Calculated properties

1. BrLa₅Sb₃ (#193), neutral Br-on-Sb antisite defect (Br_Sb), 36-atom cell, from the pure elements: SevenNet-0 (machine-learned potential) ΔE_f 0.22 eV
2. AgCu7 (Cmmm), neutral Cu vacancy (site 3 of 3), 32-atom cell, Cu-rich: PET-OMat-S (machine-learned potential) ΔE_f 0.89 eV